rhombohedral CuSiAsS (R3m) by hybrid DFT (HSE06) → electron effective mass m* 0.26 m_0
stannite Cu₂HgSnSe₄ (I-42m), sheared by +4.5% between the [001] and [110] axes by DFT (r2SCAN) (remark: without LO-TO splitting) → highest Γ-point phonon frequency 229 cm-1
tetragonal BaSrCu₄O₄ (I-4m2) by DFT (LDA) → E_f -1.54 eV/atom
SnSi3 (Pmma), -3% uniaxial strain along [001] by hybrid DFT (HSE06) → calculated band gap 0.00 eV
monoclinic ordered Si₁.₅Ge₀.₅C₃ (Cm), +1.5% biaxial strain parallel to (100), zero out-of-plane strain by RS-DDH → calculated minimum direct band gap 1.746 eV
YCuS2 (P3m1) by DFT (PBEsol) → Debye temperature (elastic) 352.5 K
anticotunnite lithium oxide by DFT (r2SCAN) → a 5.055 Å, b lattice parameter 3.090 Å, lattice constant c 5.813 Å, ρ 2.186 g/cm3, average nearest-neighbor distance 1.939 Å, shortest Li nearest-neighbour distance 1.938 Å; vs measured: Li2O (Fm-3m): density = 2013 kg/m³ (298 K)
trigonal InAl₂N₃ (P-3m1), uniaxially strained by +2% along [1-100] by PET-OMat-S (machine-learned potential) → energy relative to the unstrained structure 4.027 meV atom⁻¹, tension-positive uniaxial stress 6.440 GPa
triclinic ordered La₂Se₂.₅S₀.₅ (P-1) by DFT (LDA) (remark: doubtful: it includes the strain energy of another functional's geometry) → E_f -1.92 eV/atom
trigonal Pb₂HgS₂Se (P-3m1) by DSH+SOC → calculated minimum direct band gap 0.747 eV
Al3TiRh4 (P4/mmm), on the lattice of Mg3TiRh4 by DFT (PBEsol) (remark: without LO-TO splitting) → highest Γ-point phonon frequency 333 cm-1
CsLiSeO4 (F-43m) by DFT (r2SCAN) → E_f -1.59 eV/atom